First-principles data

With DFT (r2SCAN), we obtain for Ta2WBe2 in P4/mbm a mean Bader basin volume (Ta) of 15.6 Å³, a mean Bader basin volume (W) of 21.1 Å³ and a mean Bader basin volume (Be) of 6.1 Å³. With DFT (r2SCAN), we obtain for NbPd2Zn3 in P4/mmm, no. 123 a mean Bader basin volume (Nb) of 16.5 Å³, a mean Bader basin volume (Pd) of 16.6 Å³ and a mean Bader basin volume (Zn) of 12.6 Å³. With DFT (r2SCAN), we obtain for CoNiCuAl in F-43m, no. 216 a mean Bader basin volume (Co) of 14.2 Å³, a mean Bader basin volume (Ni) of 14.4 Å³, a mean Bader basin volume (Cu) of 11.4 Å³ and a mean Bader basin volume (Al) of 5.9 Å³. Calculations on NaSbBr4 in C2/c, no. 15 with r2SCAN+rVV10 yield a mean Bader basin volume (Na) of 9.8 Å³, a mean Bader basin volume (Sb) of 21.4 Å³ and a mean Bader basin volume (Br) of 39.5 Å³.